Simulation summary

At the DFT (PBEsol) level, CsH₂I in Pmmn, no. 59 shows a conduction-band effective mass of 1.12 m_e. At the DFT (LDA) level, Sr₂CAs₂ClBr in Cm, no. 8 (remark: doubtful) shows a conduction-band effective mass of 1.90 m_e. According to DFT (LDA), ordered CaS₀.₂Te₀.₈ in I4̄m2, no. 119 has a conduction-band effective mass of 0.43 m_e. According to vdW-DF-C09, YGaAl₂N₄ in Cm, no. 8 has a conduction-band effective mass of 0.24 m_e. According to r2SCAN-L, ordered ZnSiPSb₀.₅As₀.₅ in C2, no. 5 has a conduction-band effective mass of 0.24 m_e. According to r2SCAN+D3(BJ), Al3GaS4F4 in P3m1 has a conduction-band effective mass of 0.37 m_e. At the DFT (PBEsol) level, LaY₂Cu₃O₆ in C2/m, no. 12 (remark: doubtful) shows a conduction-band effective mass of 0.69 m_e. According to rMS-RPBEl, ordered MgSe₀.₅Te₀.₅ in P4/mmm, no. 123 has a conduction-band effective mass of 0.25 m_e. According to mBEEF, ordered GaP₀.₈Sb₀.₂ in R3m, no. 160 (remark: doubtful: the gap is so narrow that the bands may be inverted) has a conduction-band effective mass of 0.15 m_e. At the TASK level, InSn₃C₃N in Pm, no. 6 shows a conduction-band effective mass of 0.11 m_e. According to TASK, SrNiH₆ in R3̄m, no. 166 has a conduction-band effective mass of 0.46 m_e. At the DFT (PBEsol) level, BeZn₂S₂Se in I4̄m2, no. 119 shows a conduction-band effective mass of 0.19 m_e. According to LAK, SrMgHgN₂ in I4mm, no. 107 has a conduction-band effective mass of 0.58 m_e. According to DFT (r2SCAN), Cd₂MgZn₃S₆ in P1, no. 1 has a conduction-band effective mass of 0.20 m_e. According to DFT (PBEsol), AlYO₃ in P2₁/m, no. 11 has a conduction-band effective mass of 0.44 m_e. At the HISS+SOC level, K₃Sc₂AlSb₃H₃ in R3, no. 146 shows a conduction-band effective mass of 0.94 m_e. At the LAK level, Ti2SnS6 in P-3m1 shows a conduction-band effective mass of 0.87 m_e. At the DFT (PBEsol) level, magnesite (magnesium carbonate) in R3̄c, no. 167 shows a conduction-band effective mass of 1.18 m_e. At the DFT (r2SCAN) level, NaBaBi in P4/nmm, no. 129 shows a conduction-band effective mass of 0.31 m_e. At the hybrid DFT (HSE06) level, Ba₄BiTeSBr in I4̄m2, no. 119 shows a conduction-band effective mass of 0.38 m_e. According to DFT (r2SCAN), K₂MgCl₂I₂ in I4/mmm, no. 139 has a conduction-band effective mass of 0.44 m_e. According to vdW-DF3-opt2, Rb₂TeF₄Br₂ in I4/mmm, no. 139 (remark: doubtful) has a conduction-band effective mass of 0.53 m_e. According to DFT (PBEsol), SrZn₂PbTeSe₃ in Pm, no. 6 has a conduction-band effective mass of 0.24 m_e. According to DFT (r2SCAN), ordered K₁.₅Rb₀.₅AuP in Pm, no. 6 has a conduction-band effective mass of 0.33 m_e.